DFT results

[r2SCAN on r2SCAN+rVV10 geometries] surface of dried amorphous SiO2, with exposed Si atoms under strain and 1.4 free OH per square nanometre, reacted Ta(NMe2)5 (split into C8H24N4Ta (on O) and C2H6N (on Si)), coverage 0.69 × 10¹⁴ cm⁻² (remark: one small patch, and a learned potential made the glass; the surface is metastable, as it has a lower form; other products may be lower): shift of the vacuum level by the adsorbate (relative to the adsorbate-free surface) = -0.93 eV